DFT results

Q: What does MACE-MPA-0 (machine-learned potential) give for Al2InGaO6 [R3] (remark: without LO-TO splitting)?
A: The top zone-centre optical mode is 666 1/cm.

Q: What does PBEsol give for TiTaCu2 [Pmmm]?
A: The volume per atom is 14.1 A^3/atom.

Task: estimate the PBE+D3(BJ) result for Sb10S3 [R-3m].
Answer: volume per atom 27.0 A^3/atom

Task: estimate the PBE result for Hg2ZnTe3 [C2] (+0.5% uniaxial strain along [100]) (remark: doubtful).
Answer: orientationally averaged effective hole mass (harmonic average) 0.502 m_e

Task: estimate the PBEsol result for TiAg [P4/nmm] (on the lattice of TiCu).
Answer: electronic density of states near the Fermi level (within about 0.2 eV) 0.479 states/eV per atom

Q: What does PBE give for InGaZnO4 [R3m] (+1.5% biaxial strain in the (0001) plane, other dimensions held)?
A: The E(ε) − E(0) is 5.779 meV atom⁻¹ and the mean biaxial stress (tension positive) is 4.905 GPa.

Q: What does optB88-vdW give for HfZrTa3NbC6 [Cm] (+1.5% uniaxial strain along [001])?
A: The computed E_gap is 0.00 eV.

Q: What does PBE give for Cd3S2Se [P3m1]?
A: The wavenumber of the lowest-lying optical phonon at the Brillouin zone centre (negative if imaginary) is 31.17 1/cm.

Q: What does PBE give for Ru2IrNi [P3m1]?
A: The ρ × λ parallel to the c axis is 6.767 10⁻¹⁶ Ω m².

Q: What does MACE-MPA-0 (machine-learned potential) give for half-Heusler ScNiBi?
A: The volume per atom is 20.5 A^3/atom.

Q: What does PBE+U give for K2CoMnF7 [Imma]?
A: The ΔHf is -2.80 eV atom⁻¹.

Task: estimate the r²SCAN result for RuCo2NiSi8 [Cm] (+2.25% shear strain between [001] and [010]) (remark: doubtful).
Answer: E(ε) − E(0) 1.374 meV atom⁻¹

Task: estimate the r²SCAN result for Sc4InN5 [R-3m] (-0.75% uniaxial strain along [11-20]).
Answer: volume per atom 11.7 A^3/atom

Q: What does PBEsol give for InGa3O6 [R3] (-2.4% biaxial strain in the (0001) plane)?
A: The cell length a is 5.012 Å, the unit-cell edge length c is 13.98 Å, the D_calc is 6.879 g/cm^3, the nearest-neighbor distance averaged over all atoms is 1.934 Å, the minimum first-shell distance around O is 1.908 Å and the first-shell O bond distance (max.) is 2.247 Å.

Task: estimate the r²SCAN result for Fe3Ni [Fm-3m] (at 3 GPa).
Answer: net spin moment 2.28 Bohr magnetons per atom

Q: What does PBEsol give for Zr2VRu3Si3 [Amm2] (-4.5% uniaxial strain along [100], other dimensions held)?
A: The nearest-neighbor distance averaged over all atoms is 2.468 Å, the minimum first-shell distance around Zr is 2.689 Å and the first-shell Zr bond distance (max.) is 2.931 Å.